With r2SCAN meta-GGA, we obtain for Cr4InCoSe8 [F-43m, no. 216] (T = 300 K) a frequency below which heat is carried in 100 nm grains (50%) of 49 cm-1 and a frequency below which heat is carried in 100 nm grains (90%) of 141 cm-1. Calculations on NiCu2SiO5 [C2/m, no. 12] (T = 600 K) with r²SCAN+U yield a frequency below which heat is carried in 100 nm grains (50%) of 67 cm-1 and a frequency below which heat is carried in 100 nm grains (90%) of 257 cm-1. With r²SCAN and r²SCAN+rVV10, we obtain for Ca2MgAs2 [Cmc21] a largest Pockels coefficient of 1.72 pm/V, a largest n3r of 37.3 pm/V and a largest n3r over the permittivity along the field of 2.48 pm/V. Calculations on β-AuSe with HSE06 with spin–orbit coupling yield a undoped Seebeck coefficient (best conducting, 300 K) of -109 μV/K, a undoped Seebeck coefficient (best conducting, 600 K) of -82 μV/K, a undoped Seebeck coefficient (best conducting, 900 K) of -68 μV/K, a undoped Seebeck coefficient (second, 300 K) of -145 μV/K, a undoped Seebeck coefficient (second, 600 K) of -102 μV/K and a undoped Seebeck coefficient (second, 900 K) of -84 μV/K. Calculations on holes in 2H-SiC with HSE06 with spin–orbit coupling yield a Seebeck coefficient at 300 K (doping 1e+18 per cm³) of 575 μV/K, a Seebeck coefficient at 300 K (doping 1e+19 per cm³) of 378 μV/K, a Seebeck coefficient at 300 K (doping 1e+20 per cm³) of 189 μV/K and a Seebeck coefficient at 300 K (doping 1e+21 per cm³) of 62 μV/K. Calculations on holes in GeAs2Se4 [R-3m, no. 166] with HSE06 with spin–orbit coupling yield a Seebeck coefficient at 900 K (doping 1e+18 per cm³) of 163 μV/K, a Seebeck coefficient at 900 K (doping 1e+19 per cm³) of 498 μV/K, a Seebeck coefficient at 900 K (doping 1e+20 per cm³) of 329 μV/K and a Seebeck coefficient at 900 K (doping 1e+21 per cm³) of 140 μV/K. With r²SCAN+rVV10, we obtain for In3AgSe5 [P1, no. 1] a nearest neighbours (In–Se) of 2.56 Å and a nearest neighbours (Ag–Se) of 2.61 Å. With r2SCAN meta-GGA, we obtain for RuSbO4 [P21/c, no. 14] (T = 300 K) a lattice thermal conductivity of 41 W/(m K), an isotopically pure lattice thermal conductivity of 42 W/(m K), a lattice thermal conductivity in 100 nm grains of 20 W/(m K), a lattice thermal diffusivity of 15 mm²/s, an isochoric heat capacity of 2.69 MJ/(m³ K) and a heat capacity weighted anharmonic linewidth percent of frequency of 0.61. Calculations on Mo2GdCsO8 [P2/c, no. 13] (T = 600 K) with r2SCAN meta-GGA yield a lattice thermal conductivity within one 100 nm grain (a) of 0.49 W/(m K), a lattice thermal conductivity within one 100 nm grain (b) of 0.84 W/(m K) and a lattice thermal conductivity within one 100 nm grain (c) of 1.1 W/(m K). With r2SCAN meta-GGA, we obtain for KCa4(BO3)3 [Ama2] (remark: without LO-TO splitting) a highest zone-center phonon of 1313 cm⁻¹. Calculations on CdBeS2 [Pmc21] (at 600 K) with r2SCAN meta-GGA yield a lattice thermal conductivity within one 100 nm grain (a) of 4.2 W/(m K), a lattice thermal conductivity within one 100 nm grain (b) of 2.0 W/(m K) and a lattice thermal conductivity within one 100 nm grain (c) of 2.1 W/(m K). With r2SCAN meta-GGA, we obtain for BiZnCa2N [P4/mmm, no. 123] (T = 600 K) a median free path (heat carriers) of 4.9 nm, a median speed (heat carriers) of 2.0 km/s and a median lifetime (heat carriers) of 3.0 ps. With HSE06 with spin–orbit coupling, we obtain for electrons in Aurivillius-phase Ta2Bi2CaO9 [Cmc21, no. 36] a Seebeck coefficient at 300 K (doping 1e+18 per cm³) of -523 μV/K, a Seebeck coefficient at 300 K (doping 1e+19 per cm³) of -326 μV/K, a Seebeck coefficient at 300 K (doping 1e+20 per cm³) of -140 μV/K and a Seebeck coefficient at 300 K (doping 1e+21 per cm³) of -45 μV/K. Calculations on electrons in Th3N4 [R-3m, no. 166] with r²SCAN with spin–orbit coupling yield a Seebeck coefficient at 900 K (doping 1e+18 per cm³) of -761 μV/K, a Seebeck coefficient at 900 K (doping 1e+19 per cm³) of -563 μV/K, a Seebeck coefficient at 900 K (doping 1e+20 per cm³) of -365 μV/K and a Seebeck coefficient at 900 K (doping 1e+21 per cm³) of -172 μV/K. Calculations on CoSnF6 [R-3] (at 300 K) with r²SCAN+U yield a frequency below which heat is carried in 100 nm grains (50%) of 67 cm-1 and a frequency below which heat is carried in 100 nm grains (90%) of 168 cm-1. Calculations on GaAlVF6 [P312] (at 300 K) with r²SCAN+U yield a median speed (heat carriers along the best direction) of 1.5 km/s and a median lifetime (heat carriers along the best direction) of 1.2 ps.